DFT results

Task: estimate the LDA on r2SCAN+rVV10 geometries result for a free-standing (112) film of 2 cation layers cut from anatase (I41/amd) TiO2 (bare) (remark: not checked against measurements; the film left that phase as it relaxed, and what it became depends on the search; these methods wrongly put other TiO2 phases below rutile).
Answer: formation energy from the bulk rutile polymorph (P42/mnm) 731.4 meV per cation